DFT results

According to r2SCAN+rVV10 with HSE06 band edges, substitutional F on the Br site (F_Br) in tetragonal ZnBr₂ (zinc bromide) (I4₁/acd) (16d site (0, 0.25, 0.0), growth conditions most favorable to the defect) has a defect formation energy E^f for a mid-gap Fermi level of 0.44 eV.
At the r2SCAN with HSE06 band edges level, substitutional Li on the Sr site (Li_Sr) in double perovskite Sr₂ScTaO₆ (P2₁/c) (optimal growth conditions for forming the defect) shows a defect formation energy E^f for a mid-gap Fermi level of 0.50 eV.
According to r2SCAN with HSE06 band edges, an Y-on-Cu antisite defect (Y_Cu) in cubic Y₃Cu₃Sb₄ (I4̄3d) (optimal growth conditions for forming the defect) (remark: further charges may be stable) has a defect formation energy E^f for a mid-gap Fermi level of 5.74 eV.
According to r2SCAN+rVV10 with HSE06 band edges, a vacant Bi site (Va_Bi) in monoclinic Bi₂Te₃ (bismuth telluride) (C2/m) (4i site at (0.02, 0, 0.29), under the growth conditions most favorable for the defect) has a defect formation energy E^f for a mid-gap Fermi level of 0.47 eV.
According to r2SCAN with HSE06 band edges, a Se-on-Zn antisite defect (Se_Zn) in defect chalcopyrite zinc aluminum selenide (optimal growth conditions for forming the defect) (remark: further charges may be stable) has a defect formation energy E^f for a mid-gap Fermi level of 1.33 eV.
At the r2SCAN with HSE06 band edges level, substitutional S on the F site (S_F) in podlesnoite (BaCa₂(CO₃)₂F₂) (optimal growth conditions for forming the defect) shows a defect formation energy E^f for a mid-gap Fermi level of 2.40 eV.
According to r2SCAN+rVV10 with HSE06 band edges, Sn on Bi's site in SrBi2O4 (C2/m) (site 4i at 0.42 0 0.73, in the growth that favours it most) has a defect formation energy E^f for a mid-gap Fermi level of 1.52 eV.
According to r2SCAN with HSE06 band edges, O vacancy in gamma-TeO2 (P212121) (site 4a at 0.23 0.36 0.54, in the growth that favours it most) (remark: further charges may be stable) has a defect formation energy E^f for a mid-gap Fermi level of 1.18 eV.